Calculated properties

free-standing (-111) slab of monoclinic (P21/c) HfO2 with 6 cation layers, clean film with 2 Lu on the Hf sublattice and 1 O vacancy per cell (A = 44 Å²), Lu in the center layers / r²SCAN+rVV10 (remark: not checked against measurements) / average effective coordination number of Lu 6.3 / mean Lu–ligand bond length 2.201 Å / mean net atomic charge of Lu from Bader analysis 2.12 e / d_min(Lu–Lu) 4.02 Å / minimum distance between Lu and the oxygen vacancy 2.21 Å / mean change of the bond vectors well away from the dopants 0.06 Å